gaseous TeH(NHtBu), name: (tert-butylamido)hydridotellurium / ωB97M-V//ωB97X-D3(BJ) / Te 5p share of the orbital emptied by vertical ionization 96 % / root-mean-square radius of the orbital emptied by vertical ionization 1.6 Å